First-principles data

- step NbBr5* + Si* → NbBr4* + SiBr* on NbSi2(10-12) with Si termination: rev-vdW-DF2 (remark: further bonds break past the saddle) breaking Nb-Br bond distance at the TS 3.48 angstrom, forming Br-Si bond distance at the TS 3.39 angstrom, ν‡ (magnitude of the imaginary frequency, fixed slab) 29 cm⁻¹, total net Bader charge of the adsorbed species in the TS geometry -1.39 e, ΔZPE‡ (forward) -0.01 eV